Q: What does HSE06 give for Sc4AuAg2Cd [R-3m] (+2% uniaxial strain along [0001])?
A: The electronic density of states near the Fermi level (within about 0.2 eV) is 0.546 states/eV per atom.

Task: estimate the HSE06 result for Ti2In [Cmcm, #63].
Answer: electronic density of states near the Fermi level (within about 0.2 eV) 0.508 states/eV per atom